DFT results

scalar-relativistic r²SCAN predicts that a two-atom system of uncharged Ca and W in free space (energetically lowest electronic state obtained) has a ΔE from the lowest to the next-lowest electronic configuration found at R = 0.9 Å of 0.20 eV, a ΔE from the lowest to the next-lowest electronic configuration found at R = 1.1 Å of 0.93 eV, a ΔE from the lowest to the next-lowest electronic configuration found at R = 1.2 Å of 0.10 eV, a ΔE from the lowest to the next-lowest electronic configuration found at R = 1.3 Å of 0.07 eV, a ΔE from the lowest to the next-lowest electronic configuration found at R = 1.4 Å of 0.40 eV and a ΔE from the lowest to the next-lowest electronic configuration found at R = 1.5 Å of 0.68 eV.
scalar-relativistic r²SCAN gives an isolated pair of neutral Na and Ti atoms (lowest electronic state found) a ΔE from the lowest to the next-lowest electronic configuration found at R = 0.125 Å of 0.64 eV, a ΔE from the lowest to the next-lowest electronic configuration found at R = 0.15 Å of 0.06 eV, a ΔE from the lowest to the next-lowest electronic configuration found at R = 0.2 Å of 0.48 eV, a ΔE from the lowest to the next-lowest electronic configuration found at R = 0.25 Å of 0.11 eV, a ΔE from the lowest to the next-lowest electronic configuration found at R = 0.3 Å of 0.30 eV and a ΔE from the lowest to the next-lowest electronic configuration found at R = 0.35 Å of 0.63 eV.
scalar-relativistic r²SCAN predicts that an isolated pair of neutral Na and Se atoms (lowest electronic state found) has a ΔE from the lowest to the next-lowest electronic configuration found at R = 0.25 Å of 0.99 eV, a ΔE from the lowest to the next-lowest electronic configuration found at R = 1.8 Å of 0.59 eV, a ΔE from the lowest to the next-lowest electronic configuration found at R = 2 Å of 0.03 eV and a ΔE from the lowest to the next-lowest electronic configuration found at R = 2.2 Å of 0.30 eV.
scalar-relativistic r²SCAN predicts that a two-atom system of uncharged Ni and Se in free space (energetically lowest electronic state obtained) has a ΔE from the lowest to the next-lowest electronic configuration found at R = 1.8 Å of 0.74 eV and a ΔE from the lowest to the next-lowest electronic configuration found at R = 2 Å of 0.44 eV.
scalar-relativistic r²SCAN gives an isolated pair of neutral Cs and Pt atoms (lowest electronic state found) a ΔE from the lowest to the next-lowest electronic configuration found at R = 2.4 Å of 0.97 eV.
scalar-relativistic r²SCAN predicts that a two-atom system of uncharged Fe and Ga in free space (energetically lowest electronic state obtained) has a ΔE from the lowest to the next-lowest electronic configuration found at R = 1.3 Å of 0.86 eV, a ΔE from the lowest to the next-lowest electronic configuration found at R = 1.4 Å of 0.91 eV, a ΔE from the lowest to the next-lowest electronic configuration found at R = 1.5 Å of 0.52 eV, a ΔE from the lowest to the next-lowest electronic configuration found at R = 1.6 Å of 0.30 eV, a ΔE from the lowest to the next-lowest electronic configuration found at R = 1.8 Å of 0.02 eV and a ΔE from the lowest to the next-lowest electronic configuration found at R = 2 Å of 0.48 eV.
scalar-relativistic r²SCAN gives a two-atom system of uncharged S and La in free space (energetically lowest electronic state obtained) a ΔE from the lowest to the next-lowest electronic configuration found at R = 0.3 Å of 0.20 eV, a ΔE from the lowest to the next-lowest electronic configuration found at R = 0.35 Å of 0.66 eV, a ΔE from the lowest to the next-lowest electronic configuration found at R = 0.9 Å of 0.56 eV, a ΔE from the lowest to the next-lowest electronic configuration found at R = 1 Å of 0.16 eV, a ΔE from the lowest to the next-lowest electronic configuration found at R = 1.1 Å of 0.17 eV and a ΔE from the lowest to the next-lowest electronic configuration found at R = 1.2 Å of 0.62 eV.
scalar-relativistic r²SCAN predicts that a two-atom system of uncharged Ge and Nb in free space (energetically lowest electronic state obtained) has a ΔE from the lowest to the next-lowest electronic configuration found at R = 2 Å of 0.79 eV and a ΔE from the lowest to the next-lowest electronic configuration found at R = 2.2 Å of 0.23 eV.
scalar-relativistic r²SCAN gives an isolated pair of neutral Kr and W atoms (lowest electronic state found) a ΔE from the lowest to the next-lowest electronic configuration found at R = 1 Å of 0.02 eV, a ΔE from the lowest to the next-lowest electronic configuration found at R = 1.1 Å of 0.70 eV, a ΔE from the lowest to the next-lowest electronic configuration found at R = 1.2 Å of 0.83 eV, a ΔE from the lowest to the next-lowest electronic configuration found at R = 1.3 Å of 0.05 eV, a ΔE from the lowest to the next-lowest electronic configuration found at R = 1.4 Å of 0.12 eV and a ΔE from the lowest to the next-lowest electronic configuration found at R = 1.5 Å of 0.62 eV.
scalar-relativistic r²SCAN predicts that a two-atom system of uncharged K and Co in free space (energetically lowest electronic state obtained) has a ΔE from the lowest to the next-lowest electronic configuration found at R = 0.2 Å of 0.14 eV, a ΔE from the lowest to the next-lowest electronic configuration found at R = 0.25 Å of 0.70 eV, a ΔE from the lowest to the next-lowest electronic configuration found at R = 0.45 Å of 0.92 eV, a ΔE from the lowest to the next-lowest electronic configuration found at R = 0.5 Å of 0.37 eV, a ΔE from the lowest to the next-lowest electronic configuration found at R = 1.4 Å of 0.66 eV and a ΔE from the lowest to the next-lowest electronic configuration found at R = 1.5 Å of 0.05 eV.
scalar-relativistic r²SCAN gives an isolated neutral Co–Co atom pair (energetically lowest electronic state obtained) a ΔE from the lowest to the next-lowest electronic configuration found at R = 0.25 Å of 0.12 eV, a ΔE from the lowest to the next-lowest electronic configuration found at R = 0.3 Å of 0.09 eV, a ΔE from the lowest to the next-lowest electronic configuration found at R = 0.35 Å of 0.26 eV, a ΔE from the lowest to the next-lowest electronic configuration found at R = 0.45 Å of 0.26 eV, a ΔE from the lowest to the next-lowest electronic configuration found at R = 0.5 Å of 0.33 eV and a ΔE from the lowest to the next-lowest electronic configuration found at R = 0.6 Å of 0.42 eV.